HISS run on Al₂InLuO₆ (P4/mmm), same cell size and shape as LuBiAl₂O₆ finished: calculated smallest direct gap = 1.609 eV
DFT-LDA run on BaCu2SnS4 (I222) finished: calculated smallest direct gap = 1.000 eV; vs measured: BaCu2SnS4 (trigonal, P31): band gap = 1.88 eV
GLLB-SC run on Sr3PSb (Pmmn) finished: calculated smallest direct gap = 2.182 eV
HSE06 hybrid DFT run on NbAlMg₂O₆ (Fm-3m) finished: calculated smallest direct gap = 3.157 eV